the gas-phase ligand exchange WHCl5 + BH3 → WH2Cl4 + BH2Cl by PBE0-D3(BJ)//ωB97X-D3(BJ) (ωB97X-V for some structures) (remark: not checked against measurements) -> enthalpy change at 298 K from the separated reactants to the singlet activated complex of step 2 of 2 -76.6 kJ/mol
O-site N near the a-Al₂O₃/a-In₃GaZn₂O₈ interface, 2.4 Å from interface 1 in a-In₃GaZn₂O₈, coordinated by 2 Ga and 1 Zn by TASK (remark: one site in one model; the glass itself may hold the carrier; the same calculation in HSE06 missed its lab check) -> 0/-1 CTL referenced to the VBM of amorphous In₃GaZn₂O₈ 1.07 eV
a-In-Ga-O (cation ratio In:Ga = 3:1), O vacancy with one H 3.9 Å away (charge 0; as H on metal; the missing O was bonded to 1 In and 2 Ga; the metals nearest to the vacant site are Ga at 1.4 Å, In at 2.2 Å, In at 2.5 Å, In at 2.6 Å and In at 3.6 Å) by HSE06 on r²SCAN geometries (remark: not checked against measurements; a learned potential made the glass; this form is never the stable one in HSE06) -> standard deviation of the full EPR spectrum due to In, Ga and H hyperfine splittings 72.8 mT, standard deviation of the full EPR spectrum due to In, Ga and H hyperfine splittings excluding the largest-contributing nucleus 54.5 mT, PR_spin (fraction of cell, ≈180 atoms) 0.049
bare Ru(0001), one impact of a neutral 35 eV Ar atom, incident along the normal, on a line that passes 0.77 Å from Ru at the top and 1.30 Å from Ru 2.0 Å below the top, slab at 0 K, at the moment of the greatest force on the projectile by PBEsol on r²SCAN geometries (remark: not checked against measurements; one trajectory, not a mean) -> relative potential energy (reference: substrate at rest, projectile far from the surface) 20.00 eV